{"formula": "monoclinic HfO2", "sg": "P21/c", "case": "Nb on Hf's site, net spin 0 μB at charge +1 and 1 μB at charge 0", "xc": "HISS + one-dimensional multiphonon theory with HSE06 coupling", "remark": "other routes probably dominate; such values missed their lab check badly, and real capture can be far faster", "direct multiphonon electron capture cross-section at 300 K, charge state +1 [cm²]": 1.6e-17}